First-principles data

B2 Ga1 Lu1 O6 (10-14) surface (space group R-3, No. 148)
functional: the study of adsorption in HSE06+D4 (starting from r2SCAN's structures)
adsorption energy of NH3 by HSE06+D4: -1.39 eV